Computed values

| crystal | space group | system | theory | result |
|---|---|---|---|---|
| BaAg₂S₂ | P3̄m1 | S 2p3/2 core level | DFT-HSE06 | EB referred to the valence-band maximum (VBM) 160.12 eV |
| Ba₃Hf₂MoO₉ | C2/m | - | r²SCAN+U | average volume per atom 14.3 Å³ per atom |